PET-MAD-S 1.6 (machine-learned potential) gives MgCd₂S₂Se (I-4m2, #119) an atomic volume of 25.5 Å³ per atom.